Computed values

* Ag3GeS4 (Pmn2_1), uniaxially strained by -2% along [001]: r²SCAN unit cell dimension a 7.799 Å, b-axis length 6.970 Å, cell length c 6.521 Å, mass density 4.914 g/cm^3, avg. NN distance rNN 2.328 Å, smallest first-neighbour distance of germanium 2.227 Å
* Pd2AlSn (P2_1/c), uniaxially strained by -2.4% along [001]: r²SCAN unit cell dimension a 7.103 Å, b-axis length 6.677 Å, cell length c 5.828 Å, mass density 8.616 g/cm^3, avg. NN distance rNN 2.551 Å, smallest first-neighbour distance of aluminum 2.505 Å